{"compound": "sulfur on the oxygen site near the a-HfO2/1L-MoS2 interface", "system": "site in the amorphous HfO2 film, 1.2 Å off interface 1, CN = 3 (Hf)", "method": "HSE06+D3(BJ)", "remark": "one site in one model; includes a wider rearrangement of the stack; not converged with the cell's size; this method missed its lab check", "energy separation from the monolayer MoS2 VBM up to the (+5/+4) transition level [eV]": 0.34, "E_CBM(monolayer MoS2) − ε(+5/+4) [eV]": 1.78, "trap energy ET − EV for the +5/+4 transition, with respect to the a-HfO2 valence band [eV]": 1.16, "(+5/+4) charge transition level below the CBM of amorphous HfO2 [eV]": 4.39, "energy separation from the monolayer MoS2 VBM up to the (+4/0) transition level [eV]": 1.16, "E_CBM(monolayer MoS2) − ε(+4/0) [eV]": 0.96}
{"compound": "molybdenum on the silicon site near the a-SiO2/1L-MoS2 interface", "system": "site in the amorphous SiO2 film, 3.1 Å off interface 2, CN = 4 (O)", "method": "TASK", "remark": "one site in one model; one charge is only metastable; includes a wider rearrangement of the stack; the defect moves or rebonds away from this site; not converged with the cell's size; the same calculation in HSE06 missed its lab check", "energy separation from the monolayer MoS2 VBM up to the (0/-1) transition level [eV]": 2.61}